Calculated properties

[HSE06 on r2SCAN geometries] amorphous Ga-Zn oxide (Ga:Zn = 1:5), Zn atom (bonded to 4 O at 1.92 to 2.02 Å), defect-free, quenched sample 3 (remark: such values missed their lab check; a learned potential made the glass): quadrupole coupling C_Q of ⁶⁷Zn = 19.9 MHz
[HSE06 on r2SCAN geometries] a-InZnO (In:Zn = 1:2), Zn atom (bonded to 4 O; 3.14 Å from the defect) at an O vacancy (charge +2; the missing O was bonded to 2 In and 2 Zn; nearest metals Zn at 1.9 Å, In at 1.9 Å, Zn at 2.0 Å, In at 2.5 Å and Zn at 3.0 Å) (remark: such values missed their lab check; a learned potential made the glass): quadrupole coupling C_Q of ⁶⁷Zn = 12.6 MHz
[HSE06 on r2SCAN geometries] In-Ga-Zn oxide (amorphous, 1:3:6 metal atomic ratio), Zn atom (bonded to 4 O; 3.90 Å from the defect) at an O vacancy (charge +2; the missing O was bonded to 4 Zn; nearest metals Zn at 2.1 Å, Zn at 2.6 Å, Zn at 2.8 Å, Zn at 2.9 Å and Ga at 3.5 Å) (remark: such values missed their lab check; a learned potential made the glass): quadrupole coupling C_Q of ⁶⁷Zn = 27.6 MHz
[HSE06 on r2SCAN geometries] a-InZnO (In:Zn = 1:1), Zn atom (bonded to 4 O; 2.74 Å from the defect) at an O vacancy (charge +2; the missing O was bonded to 2 In and 2 Zn; nearest metals In at 2.4 Å, In at 2.7 Å, Zn at 2.7 Å, Zn at 2.7 Å and Zn at 2.7 Å) (remark: such values missed their lab check; a learned potential made the glass): quadrupole coupling C_Q of ⁶⁷Zn = 25.1 MHz
[LAK on r2SCAN geometries] In-Ga-Zn oxide (amorphous, 3:1:1 metal atomic ratio), Zn atom (bonded to 3 O; to 4 O without the defect; 1.79 Å from the defect) at an O vacancy (charge 0; the missing O was bonded to 2 In and 2 Zn; nearest metals Zn at 1.6 Å, Zn at 1.8 Å, In at 1.8 Å, In at 2.5 Å and Zn at 3.7 Å) (remark: such values missed their lab check; a learned potential made the glass): quadrupole coupling C_Q of ⁶⁷Zn = 19.5 MHz
[HSE06 on r2SCAN geometries] a-GaZnO (Ga:Zn = 1:1), Zn atom (bonded to 4 O at 1.93 to 2.00 Å), sample 8, generated by quenching, no defect introduced (remark: such values missed their lab check; a learned potential made the glass): quadrupole coupling C_Q of ⁶⁷Zn = 16.9 MHz
[r2SCAN meta-GGA] amorphous InGaZnO4 with a low mass density of 5.53 g cm⁻³, Zn atom (bonded to 4 O; 1.51 Å from the defect) at an O vacancy (charge +2; the missing O was bonded to 1 In, 1 Ga and 2 Zn; nearest metals Zn at 1.5 Å, Ga at 2.3 Å, In at 2.4 Å, Ga at 3.2 Å and Zn at 3.3 Å) (remark: such values missed their lab check; a learned potential made the glass): quadrupole coupling C_Q of ⁶⁷Zn = -17.0 MHz, field-gradient asymmetry η = 0.50
[HSE06 on r2SCAN geometries] a-GaZnO (Ga:Zn = 1:2), Zn atom (neighbours O at 1.79, 1.84 and 1.98 Å; nearest metal Zn at 2.79 Å; 2.36 Å from the defect) at an O vacancy (charge +2; the missing O was bonded to 4 Zn; nearest metals Zn at 2.4 Å, Zn at 2.5 Å, Zn at 2.7 Å, Zn at 2.8 Å and Zn at 3.2 Å) (remark: such values missed their lab check; a learned potential made the glass): quadrupole coupling C_Q of ⁶⁷Zn = 56.5 MHz, field-gradient asymmetry η = 0.84
[HSE06 on r2SCAN geometries] a-InZnO (In:Zn = 1:5), Zn atom (bonded to 4 O; 3.78 Å from the defect) at an O vacancy (charge +2; the missing O was bonded to 1 In and 3 Zn; nearest metals Zn at 1.7 Å, Zn at 1.9 Å, Zn at 2.5 Å, In at 2.7 Å and Zn at 3.3 Å) (remark: such values missed their lab check; a learned potential made the glass; includes a lasting rearrangement of the glass): quadrupole coupling C_Q of ⁶⁷Zn = -11.7 MHz
[r2SCAN meta-GGA] a-GaZnO (Ga:Zn = 5:1), Zn atom (bonded to 5 O; 3.35 Å from the defect) at interstitial H (charge -1; as H on metal; nearest metals Ga at 1.5 Å, Ga at 2.7 Å, Ga at 2.8 Å, Ga at 3.2 Å and Zn at 3.4 Å) (remark: such values missed their lab check; a learned potential made the glass; usually not the lowest form at this charge): quadrupole coupling C_Q of ⁶⁷Zn = 19.5 MHz, field-gradient asymmetry η = 0.83
[HSE06 on r2SCAN geometries] a-InZnO (In:Zn = 1:3), Zn atom (bonded to 4 O; 3.10 Å from the defect) at an O vacancy (charge +2; the missing O was bonded to 1 In and 3 Zn; nearest metals Zn at 2.2 Å, Zn at 2.4 Å, Zn at 2.4 Å, In at 2.6 Å and Zn at 3.1 Å) (remark: such values missed their lab check; a learned potential made the glass; the sign means little, as η is near 1): quadrupole coupling C_Q of ⁶⁷Zn = -21.4 MHz
[HSE06 on r2SCAN geometries] In-Ga-Zn oxide (amorphous, 2:3:1 metal atomic ratio), Zn atom (bonded to 4 O at 1.94 to 2.10 Å), sample 4, generated by quenching, no defect introduced (remark: such values missed their lab check; a learned potential made the glass): quadrupole coupling C_Q of ⁶⁷Zn = 21.7 MHz
[HSE06 on r2SCAN geometries] In-Ga-Zn oxide (amorphous, 2:1:3 metal atomic ratio), Zn atom (bonded to 4 O; 3.06 Å from the defect) at an O vacancy holding two H (charge 0; as two H on metals; the missing O was bonded to 1 Ga and 3 Zn; nearest metals Zn at 1.9 Å, Zn at 2.0 Å, Zn at 2.5 Å, Ga at 3.2 Å and Zn at 3.3 Å) (remark: such values missed their lab check; a learned potential made the glass; the sign means little, as η is near 1): quadrupole coupling C_Q of ⁶⁷Zn = 12.2 MHz
[r2SCAN meta-GGA] a-GaZnO (Ga:Zn = 2:1), Zn atom (bonded to 4 O; 3.40 Å from the defect) at interstitial H (charge -1; as H on metal; nearest metals Ga at 1.6 Å, Ga at 2.0 Å, Ga at 2.5 Å, Ga at 3.1 Å and Zn at 3.4 Å) (remark: such values missed their lab check; a learned potential made the glass; usually not the lowest form at this charge; the sign means little, as η is near 1): quadrupole coupling C_Q of ⁶⁷Zn = -21.9 MHz, field-gradient asymmetry η = 0.93
[r2SCAN meta-GGA] In-Ga-Zn oxide (amorphous, 2:1:1 metal atomic ratio), Zn atom (bonded to 3 O; to 4 O without the defect; 2.45 Å from the defect) at an O vacancy with one H 2.6 Å away (charge -1; as H on metal; the missing O was bonded to 2 In and 2 Zn; the metals nearest to the vacant site are Zn at 1.6 Å, In at 1.9 Å, In at 2.1 Å, Zn at 2.5 Å and Zn at 3.5 Å) (remark: such values missed their lab check; a learned potential made the glass; metals trap two of the electrons, and in HSE06 such forms are almost never as stable as charge +1): quadrupole coupling C_Q of ⁶⁷Zn = 54.7 MHz, field-gradient asymmetry η = 0.20
[LAK on r2SCAN geometries] In-Ga-Zn oxide (amorphous, 5:1:6 metal atomic ratio), Zn atom (with a share of the trapped electrons; neighbours O at 1.92, 2.04 and 2.36 Å; nearest metal Zn at 2.43 Å; 1.55 Å from the defect) at an O vacancy with one H 2.4 Å away (charge -1; as H on metal; the missing O was bonded to 1 In and 2 Zn; the metals nearest to the vacant site are Zn at 1.5 Å, Zn at 1.6 Å, In at 2.4 Å, Zn at 2.8 Å and Zn at 2.9 Å) (remark: such values missed their lab check; a learned potential made the glass; it may ionize in a larger cell; metals trap two of the electrons, and in HSE06 such forms are almost never as stable as charge +1): quadrupole coupling C_Q of ⁶⁷Zn = 34.3 MHz, field-gradient asymmetry η = 0.68
[LAK on r2SCAN geometries] In-Ga-Zn oxide (amorphous, 1:1:2 metal atomic ratio), Zn atom (bonded to 4 O; 2.60 Å from the defect) at an O vacancy (charge +2; the missing O was bonded to 4 Zn; nearest metals Zn at 2.2 Å, Zn at 2.5 Å, Zn at 2.6 Å, Ga at 3.3 Å and Ga at 3.6 Å) (remark: such values missed their lab check; a learned potential made the glass): quadrupole coupling C_Q of ⁶⁷Zn = 28.0 MHz
[r2SCAN meta-GGA] In-Ga-Zn oxide (amorphous, 1:3:2 metal atomic ratio), Zn atom (neighbours O at 1.95, 2.01 and 2.08 Å; H at 1.63 Å; nearest metal Zn at 2.64 Å; 1.63 Å from the defect) at an O vacancy holding one H (charge +1; as H on metal; the missing O was bonded to 1 Ga and 3 Zn; nearest metals Zn at 1.9 Å, Zn at 1.9 Å, Ga at 2.4 Å, Zn at 3.0 Å and Ga at 3.4 Å) (remark: such values missed their lab check; a learned potential made the glass): quadrupole coupling C_Q of ⁶⁷Zn = 22.0 MHz, field-gradient asymmetry η = 0.86
[LAK on r2SCAN geometries] a-InZnO (In:Zn = 2:1), Zn atom (bonded to 4 O; 3.63 Å from the defect) at an O vacancy holding two H (charge 0; as two H on metals; the missing O was bonded to 4 In; nearest metals In at 1.7 Å, In at 2.4 Å, In at 2.4 Å, In at 2.8 Å and Zn at 3.7 Å) (remark: such values missed their lab check; a learned potential made the glass; includes a lasting rearrangement of the glass): quadrupole coupling C_Q of ⁶⁷Zn = 29.9 MHz
[HSE06 on r2SCAN geometries] In-Ga-Zn oxide (amorphous, 1:2:1 metal atomic ratio), Zn atom (with a share of the trapped electrons; neighbours O at 1.97, 2.11 and 2.15 Å; nearest metal Ga at 2.58 Å; 1.71 Å from the defect) at an O vacancy holding one H (charge -1; as H on metal; the missing O was bonded to 1 In, 1 Ga and 1 Zn; nearest metals Ga at 1.6 Å, Zn at 1.7 Å, In at 2.5 Å, Zn at 3.2 Å and Ga at 3.2 Å) (remark: such values missed their lab check; a learned potential made the glass; metals trap two of the electrons, and in HSE06 such forms are almost never as stable as charge +1): quadrupole coupling C_Q of ⁶⁷Zn = 18.0 MHz, field-gradient asymmetry η = 0.47
[r2SCAN meta-GGA] In-Ga-Zn oxide (amorphous, 1:1:4 metal atomic ratio), Zn atom (with a share of the trapped electrons; neighbours O at 1.95, 2.00 and 2.15 Å; nearest metal In at 2.72 Å; 1.75 Å from the defect) at an O vacancy (charge 0; the missing O was bonded to 2 In and 2 Zn; nearest metals In at 1.5 Å, Zn at 1.8 Å, Zn at 2.2 Å, Ga at 3.0 Å and In at 3.1 Å) (remark: such values missed their lab check; a learned potential made the glass): quadrupole coupling C_Q of ⁶⁷Zn = 17.6 MHz, field-gradient asymmetry η = 0.09